First-principles data

At the LAK on r²SCAN+rVV10 geometries level, arsenic-doped 2H-WS₂ (P63/mmc) at a doping level of 3.7×10²⁰ atoms/cm³ (1% S-site substitution) (bulk layered compound, periodic impurities in the neutral charge state, lattice vectors from r2SCAN+rVV10 before doping, SOC off) (remark: the same calculation in HSE06 missed its lab check) shows a calculated change in the band gap on doping (between the host-like band edges) of -0.032 eV.
At the LAK on r²SCAN+rVV10 geometries level, Re-substituted 2H-MoSe₂ (P63/mmc, 12.5% of the Mo sublattice, 2.0×10²¹ dopants/cm³) (bulk layered compound, periodic impurities in the neutral charge state, lattice vectors from r2SCAN+rVV10 before doping, SOC off) (remark: the same calculation in HSE06 missed its lab check) shows a calculated change in the band gap on doping (between the host-like band edges) of -0.006 eV.
At the LAK on r²SCAN geometries level, 4H-SiC (P63mc) with Ge on 2.08% of the Si sites (1.0×10²¹ cm⁻³) (periodic array of neutral dopants, site beside 4 C (hexagonal), at the undoped r2SCAN lattice, site symmetry 3m, no spin-orbit coupling) (remark: the same calculation in HSE06 missed its lab check; another form is close in energy, and other methods may prefer it) shows a calculated change in the band gap on doping (between the host-like band edges) of 0.011 eV.
According to HSE06 on r²SCAN geometries, Si3Ge (P-4m2) with Al on 6.25% of the Ge sites (7.5×10²⁰ cm⁻³) (ordered alloy, periodic array of neutral dopants, at the undoped r2SCAN lattice, no spin-orbit coupling) (remark: this method missed its lab check) has a calculated change in the band gap on doping (between the host-like band edges) of -0.066 eV.
At the r²SCAN level, 3C-SiC (F-43m) with Al on 0.926% of the Si sites (4.5×10²⁰ cm⁻³) (periodic array of neutral dopants, at the undoped r2SCAN lattice, no spin-orbit coupling) (remark: the same calculation in HSE06 missed its lab check) shows a calculated change in the band gap on doping (between the host-like band edges) of -0.022 eV.
According to r²SCAN, Bi-substituted 3C-SiC (F-43m, 1.56% of the Si sublattice, dopant concentration 7.6×10²⁰ cm⁻³) (neutral dopants arranged periodically, fixed undoped r2SCAN cell, without spin-orbit interaction) (remark: the same calculation in HSE06 missed its lab check) has a calculated change in the band gap on doping (between the host-like band edges) of 0.010 eV.
At the HSE06 on r²SCAN geometries level, rhombohedral InGaZnO₄ (R3m) with Ti substituting for 11.1% of the Zn (1.4×10²¹ dopants per cm³) (crystalline, separate Ga and Zn layers, periodic dopants (q = 0), undoped r2SCAN cell, w/o SOC) (remark: this method missed its lab check) shows a calculated change in the band gap on doping (between the host-like band edges) of 0.022 eV.
At the LAK on r²SCAN geometries level, Te-doped InAs (F-43m, 5.6×10²⁰ cm⁻³, 3.12% of As sites substituted) (neutral dopants in a periodic supercell, lattice constants fixed at the undoped r2SCAN+rVV10 values, without SOC) (remark: the same calculation in HSE06 missed its lab check) shows a calculated change in the band gap on doping (between the host-like band edges) of 0.028 eV.
At the HSE06 on r²SCAN geometries level, SnO₂ (tetragonal, P42/mnm) with 3.12% Zr occupancy of the Sn site (8.6×10²⁰ cm⁻³) (neutral dopants arranged periodically, fixed undoped r2SCAN cell, without spin-orbit interaction) (remark: this method missed its lab check) shows a calculated change in the band gap on doping (between the host-like band edges) of 0.136 eV.
According to r²SCAN, InGaZnO4 (R3m) with Hf on 11.1% of the In sites (1.4×10²¹ cm⁻³) (crystal with Ga and Zn in separate layers, periodic array of neutral dopants, at the undoped r2SCAN lattice, site symmetry m, no spin-orbit coupling) (remark: the same calculation in HSE06 missed its lab check; another form is close in energy, and other methods may prefer it) has a calculated change in the band gap on doping (between the host-like band edges) of 0.036 eV.
According to LAK on r²SCAN geometries, heavily yttrium-doped β-Ga₂O₃ (C2/m) with dopants occupying 4.17% of the gallium sites (1.6×10²¹ atoms/cm³) (periodic supercell, dopant charge state q = 0, site next to 6 O, undoped r2SCAN cell parameters, site point group m, SOC not included) (remark: the same calculation in HSE06 missed its lab check) has a calculated change in the band gap on doping (between the host-like band edges) of 0.170 eV.
According to r²SCAN, In-doped Si₃Ge (P-4m2, 1.5×10²¹ cm⁻³, 4.17% of Si sites substituted) (ordered alloy, periodic array of neutral dopants, site beside 2 Si and 2 Ge, at the undoped r2SCAN lattice, site symmetry mm2, no spin-orbit coupling) (remark: the same calculation in HSE06 missed its lab check; another form is close in energy, and other methods may prefer it) has a calculated change in the band gap on doping (between the host-like band edges) of -0.197 eV.
According to r²SCAN, Al-doped Si₃Ge (P-4m2, 1.5×10²¹ cm⁻³, 12.5% of Ge sites substituted) (ordered alloy phase, periodic dopants in the neutral charge state, undoped r2SCAN lattice vectors, spin-orbit effects omitted) (remark: the same calculation in HSE06 missed its lab check) has a calculated change in the band gap on doping (between the host-like band edges) of -0.047 eV.
According to r²SCAN on r²SCAN+rVV10 geometries, 2H-WSe2 (P63/mmc) with Nb on 4.17% of the W sites (6.7×10²⁰ cm⁻³) (bulk layered crystal, periodic array of neutral dopants, at the undoped r2SCAN+rVV10 lattice, no spin-orbit coupling) (remark: the same calculation in HSE06 missed its lab check) has a calculated change in the band gap on doping (between the host-like band edges) of -0.036 eV.
At the r²SCAN level, Ga-doped SiGe (F-43m, 2.2×10²⁰ cm⁻³, 0.926% of Si sites substituted) (ordered alloy phase, periodic dopants in the neutral charge state, undoped r2SCAN lattice vectors, spin-orbit effects omitted) (remark: the same calculation in HSE06 missed its lab check) shows a calculated change in the band gap on doping (between the host-like band edges) of -0.025 eV.
At the TASK on r²SCAN geometries level, the P-4m2 phase of Si₃Ge with gallium substituted for 3.12% of its germanium atoms (3.8×10²⁰ dopants per cm³) (ordered alloy phase, periodic dopants in the neutral charge state, undoped r2SCAN lattice vectors, spin-orbit effects omitted) (remark: the same calculation in HSE06 missed its lab check) shows a calculated change in the band gap on doping (between the host-like band edges) of -0.039 eV.
At the TASK on r²SCAN geometries level, heavily F-doped ZnO (P6₃mc) at a doping level of 8.8×10²⁰ cm⁻³ (2.08% of O replaced) (neutral dopants arranged periodically, fixed undoped r2SCAN cell, without spin-orbit interaction) (remark: the same calculation in HSE06 missed its lab check) shows a calculated change in the band gap on doping (between the host-like band edges) of -0.067 eV.
According to LAK on r²SCAN geometries, 4H-SiC:B (P63mc, [B] = 1.3×10²¹ cm⁻³, 2.78% of Si sites) (neutral dopant in a periodic supercell, hexagonal site with 4 C neighbors, undoped r2SCAN lattice parameters, 3m site symmetry, without SOC) (remark: the same calculation in HSE06 missed its lab check; another form is close in energy, and other methods may prefer it) has a calculated change in the band gap on doping (between the host-like band edges) of -0.053 eV.
At the TASK on r²SCAN geometries level, crystalline GaAs (F-43m) containing 6.25 Ge_As impurities per hundred As sites (1.4×10²¹ cm⁻³) (neutral dopants arranged periodically, fixed undoped r2SCAN cell, without spin-orbit interaction) (remark: the same calculation in HSE06 missed its lab check) shows a calculated change in the band gap on doping (between the host-like band edges) of -0.062 eV.
At the LAK on r²SCAN geometries level, c-Si (Fd-3m) at a substitutional Ge doping level of 2.3×10²⁰ cm⁻³ (atomic fraction 0.463%) (neutral dopants arranged periodically, fixed undoped r2SCAN cell, without spin-orbit interaction) (remark: the same calculation in HSE06 missed its lab check; the relaxation didn't fully converge) shows a calculated change in the band gap on doping (between the host-like band edges) of -0.002 eV.
According to LAK on r²SCAN geometries, the P-4m2 phase of Si₃Ge with gallium substituted for 2.08% of its silicon atoms (7.5×10²⁰ dopants per cm³) (ordered alloy, periodic array of neutral dopants, site beside 2 Si and 2 Ge, at the undoped r2SCAN lattice, site symmetry mm2, no spin-orbit coupling) (remark: the same calculation in HSE06 missed its lab check; another form is close in energy, and other methods may prefer it) has a calculated change in the band gap on doping (between the host-like band edges) of -0.062 eV.
According to TASK on r²SCAN geometries, In₂O₃:Y (Ia-3, 6.25% of In sites, [Y] = 1.9×10²¹ cm⁻³) (periodic supercell, dopant charge state q = 0, site next to 6 O, undoped r2SCAN cell parameters, site point group 2, SOC not included) (remark: the same calculation in HSE06 missed its lab check; another form is close in energy, and other methods may prefer it) has a calculated change in the band gap on doping (between the host-like band edges) of 0.245 eV.
At the LAK on r²SCAN geometries level, InGaZnO₄ (R3m) doped with tin to 7.7×10²⁰ atoms/cm³ (6.25% of the indium sites) (crystalline, separate Ga and Zn layers, periodic dopants (q = 0), undoped r2SCAN cell, w/o SOC) (remark: the same calculation in HSE06 missed its lab check) shows a calculated change in the band gap on doping (between the host-like band edges) of -0.076 eV.
At the LAK on r²SCAN geometries level, heavily Si-doped GaN (P6₃mc) at a doping level of 9.2×10²⁰ cm⁻³ (2.08% of Ga replaced) (neutral dopants arranged periodically, fixed undoped r2SCAN cell, without spin-orbit interaction) (remark: the same calculation in HSE06 missed its lab check) shows a calculated change in the band gap on doping (between the host-like band edges) of -0.008 eV.